Simulation summary

r²SCAN+rVV10 predicts that P63/mmc NbSe2(0001) on F-43m ZnSe(100) (remark: this method failed a lab check: work of separation) has a separation work of 0.342 J/m2.